Computed values

Au$_5$Ta in C2/m, at a pressure of 3 GPa / GGA-PBEsol / electronic DOS in a window of about ±0.2 eV centered on the Fermi energy 0.445 states/eV per atom
HgZnGe$_2$Bi$_4$ in I$\bar{4}$ / HSE / electronic DOS in a window of about ±0.2 eV centered on the Fermi energy 0.056 states/eV per atom
NbZrSi$_2$As$_2$ in P4mm, lattice fixed to that of TiNbSi$_2$As$_2$ / rev-vdW-DF2 / electronic DOS in a window of about ±0.2 eV centered on the Fermi energy 0.268 states/eV per atom
AlCuRu$_2$ in I4/mmm, lattice fixed to that of Pt$_2$CuAl / GAM / electronic DOS in a window of about ±0.2 eV centered on the Fermi energy 1.614 states/eV per atom / mean Fermi velocity ⟨v$_F$⟩ 2.836 10⁵ m/s
Ga$_3$Rh$_4$Ge in P4/mmm / GGA-PBEsol / electronic DOS in a window of about ±0.2 eV centered on the Fermi energy 0.390 states/eV per atom / G$_H$ 59.41 GPa / modulus of elasticity (Hill average) 162.7 GPa / elastic stiffness constant C$_{11}$ 327.8 GPa / elastic stiffness constant C$_{12}$ 105.3 GPa / elastic stiffness constant C$_{13}$ 188.7 GPa
GaAuZr in P6$_3$mc / GGA-PBEsol / electronic DOS in a window of about ±0.2 eV centered on the Fermi energy 0.312 states/eV per atom / structural energy difference relative to the F$\bar{4}$3m form -83.92 meV atom⁻¹
InMn in P6/mmm, uniaxial strain ∥ [11$\bar{2}$0]: -2% / LDA / electronic DOS in a window of about ±0.2 eV centered on the Fermi energy 1.180 states/eV per atom / spin polarization near E$_F$ -59.42 % / largest single-site spin moment (m$_{max}$) 3.163 μB
IrPt5Ni3 in P31m / HSE / electronic DOS in a window of about ±0.2 eV centered on the Fermi energy 0.298 states/eV per atom / spin polarization near E$_F$ -6.53 % / largest single-site spin moment (m$_{max}$) 1.406 μB
SnAlTi$_4$ in C2/m / GGA-PBEsol / electronic DOS in a window of about ±0.2 eV centered on the Fermi energy 0.787 states/eV per atom / G$_H$ 64.08 GPa / modulus of elasticity (Hill average) 163.8 GPa / polarization-averaged intraband plasma energy 3.291 eV / direction-averaged resistivity scaling figure of merit (ρ$_{0λ}$) 17.17 10⁻¹⁶ Ω m² / VRH Poisson's ratio 0.278
AgAuIn4 in P4/mmm, on the lattice of NiAuIn4 / r²SCAN / electronic DOS in a window of about ±0.2 eV centered on the Fermi energy 0.299 states/eV per atom / polarization-averaged intraband plasma energy 7.947 eV / free-carrier plasma energy in the ab plane 7.925 eV / ω$_p$ ∥ c 7.989 eV / direction-averaged resistivity scaling figure of merit (ρ$_{0λ}$) 10.56 10⁻¹⁶ Ω m² / ab-plane ρ × λ 10.78 10⁻¹⁶ Ω m²
CuRh in P4mm / r²SCAN / electronic DOS in a window of about ±0.2 eV centered on the Fermi energy 1.137 states/eV per atom / polarization-averaged intraband plasma energy 5.012 eV / free-carrier plasma energy in the ab plane 5.356 eV / ω$_p$ ∥ c 4.242 eV / direction-averaged resistivity scaling figure of merit (ρ$_{0λ}$) 7.451 10⁻¹⁶ Ω m² / ab-plane ρ × λ 6.345 10⁻¹⁶ Ω m²
NiCuTa in P6$_3$/mmc / GGA-PBEsol / electronic DOS in a window of about ±0.2 eV centered on the Fermi energy 0.730 states/eV per atom / polarization-averaged intraband plasma energy 4.982 eV / free-carrier plasma energy in the ab plane 4.008 eV / ω$_p$ ∥ c 6.506 eV / direction-averaged resistivity scaling figure of merit (ρ$_{0λ}$) 8.650 10⁻¹⁶ Ω m² / ab-plane ρ × λ 11.36 10⁻¹⁶ Ω m²
L11 NiCu in R$\bar{3}$m / GGA-PBEsol / electronic DOS in a window of about ±0.2 eV centered on the Fermi energy 0.907 states/eV per atom / mean Fermi velocity ⟨v$_F$⟩ 3.333 10⁵ m/s / largest single-site spin moment (m$_{max}$) 0.000 μB
ZnCo3Al2 in P4/mmm / SCAN+rVV10 / electronic DOS in a window of about ±0.2 eV centered on the Fermi energy 0.301 states/eV per atom
Nb2Pd2LiAg in Amm2, on the lattice of Zr2Pd2LiAg / LDA (VWN) / electronic DOS in a window of about ±0.2 eV centered on the Fermi energy 0.854 states/eV per atom
Zr2VAl3 in R-3m, +2.4% uniaxial strain along [0001] / r²SCAN / electronic DOS in a window of about ±0.2 eV centered on the Fermi energy 0.728 states/eV per atom / spin polarization near E$_F$ 2.17 % / largest single-site spin moment (m$_{max}$) 1.476 μB / E(ε) − E(0) 6.320 meV atom⁻¹ / uniaxial stress (tension positive) 4.682 GPa
AuZr in Cmcm, lattice fixed to that of ZrRh / r²SCAN / electronic DOS in a window of about ±0.2 eV centered on the Fermi energy 0.880 states/eV per atom / mean Fermi velocity ⟨v$_F$⟩ 2.908 10⁵ m/s / polarization-averaged intraband plasma energy 3.982 eV / direction-averaged resistivity scaling figure of merit (ρ$_{0λ}$) 11.56 10⁻¹⁶ Ω m²
In$_2$ZnMgSr in I$\bar{4}$m2 / LDA (VWN) / electronic DOS in a window of about ±0.2 eV centered on the Fermi energy 0.458 states/eV per atom
CrV$_2$Nb$_3$ in Cmmm, (001) in-plane biaxial strain of +3.6% / HSEsol / electronic DOS in a window of about ±0.2 eV centered on the Fermi energy 0.895 states/eV per atom / E(ε) − E(0) 34.57 meV atom⁻¹ / average in-plane stress (tensile positive) 10.61 GPa
Pt$_2$WNb in Pmmm / OFR2 / electronic DOS in a window of about ±0.2 eV centered on the Fermi energy 0.741 states/eV per atom / mean Fermi velocity ⟨v$_F$⟩ 4.008 10⁵ m/s
orthorhombic OsB2 in Pmmn, -2% biaxial strain in the (001) plane / rMS-RPBEl / electronic DOS in a window of about ±0.2 eV centered on the Fermi energy 0.192 states/eV per atom / E(ε) − E(0) 16.96 meV atom⁻¹ / average in-plane stress (tensile positive) -15.33 GPa
GeSbTe$_3$ in R3m, uniaxial strain ∥ [1$\bar{1}$00]: -0.8% / r²SCAN / electronic DOS in a window of about ±0.2 eV centered on the Fermi energy 0.454 states/eV per atom
AuPtCa$_2$P$_2$ in P$\bar{6}$m2 / HISS+SOC / electronic DOS in a window of about ±0.2 eV centered on the Fermi energy 0.158 states/eV per atom
InGa$_4$P$_2$Bi$_3$ in R3m / rev-vdW-DF2 / electronic DOS in a window of about ±0.2 eV centered on the Fermi energy 0.108 states/eV per atom